## Si (Fd-3m), interstitial Fe at the Frank partial of interstitial type, Burgers vector 1/3⟨111⟩, line along ⟨110⟩, fault plane (111), core structure: 5/7 ring, with every atom fourfold, one defect per 15.4 Å of line
dielectric-dependent r2SCAN hybrid on r2SCAN geometries results
remark: the same calculation in r2SCAN missed its lab check
defect–dislocation interaction energy at defect charge q = +1, with attraction counted as positive: 0.59 eV

## GaAs (F-43m, #216), zinc interstitial at the Ga-core 30-degree Shockley partial, Burgers vector 1/6⟨112⟩, line along ⟨110⟩, glide plane (111), core structure: glide set, with its core atoms paired along the line, one defect per 16.0 Å of line
r2SCAN results
remark: this method missed its lab check in Si; the core shifts or is rebuilt, so it depends on the defects' spacing; includes the potential of a charged line, which depends on the cell
defect–dislocation interaction energy at defect charge q = +2, with attraction counted as positive: 1.35 eV
defect–dislocation interaction energy at defect charge q = +1, with attraction counted as positive: 1.21 eV

## Rh (Fm-3m, #225), Ga solute substituting for Rh at the edge dislocation with Burgers vector 1/2⟨110⟩, slip vector 1/2⟨110⟩ on (111), line sense along ⟨112⟩, one defect per 9.3 Å of dislocation length
r2SCAN on PBEsol geometries results
remark: this method missed its lab check in other metals
binding energy to the dislocation (positive = attractive): 0.32 eV

## Ir (Fm-3m, #225), Ir-site Ag impurity at the 60° dislocation (b = 1/2⟨110⟩), slip vector 1/2⟨110⟩ on (111), line sense along ⟨110⟩, one defect per 8.1 Å of dislocation length
r2SCAN on PBEsol geometries results
remark: this method missed its lab check in other metals
binding energy to the dislocation (positive = attractive): 0.87 eV